Calculated properties

| Compound | Space group | System | Functional | Average distance between the defect C and its 3 neighbouring Si atoms in a supercell of 64 lattice sites sampled at a single k-point [Å] |
|---|---|---|---|---|
| diamond cubic silicon | Fd-3m | complex formed by carbon at a substitutional site and antimony at a substitutional site (C_Si–Sb_Si), q = -1, point group Cs, approximately C_3v | RPBE at r²SCAN's lattice | 1.911 |